Computed values

## Sc2YLaO6 (space group P-3m1)
r²SCAN results
conduction-band effective mass: 0.96 mₑ